## SrGaAs [P3m1]
optB86b-vdW results
average volume per atom: 26 Å3/atom

## KLiSnS2 [#12], under 2 GPa
MS2 results
calculated bandgap: 2.0 eV

## La3YO [#221]
MACE-MPA-0 (machine-learned potential) results
bulk modulus B0: 54 GPa

## CsH2As [#38]
r2SCAN+D3(BJ) results
static εr: 8

## K2PCl5 [#107]
DFT-r2SCAN results
cell parameter a: 7.271 Å
lattice parameter c: 8.507 Å
ρ: 2.115 g/cm³
mean nearest-neighbor separation: 2.562 Å

## NbRuSb half-Heusler, under biaxial strain of -3.6% in the (001) plane
DFT-HSE06 results
calculated min. direct gap: 2.064 eV

## GaAl2As2Sb [#119], uniaxial strain ε = +2.25% along [100]
GW (G₀W₀@PBEsol) results
calculated min. direct gap: 1.601 eV

## YFI2 [P63/mmc], -3% biaxial strain in the (11-20) plane
r2SCAN+D3(BJ) results
average volume per atom: 27 Å3/atom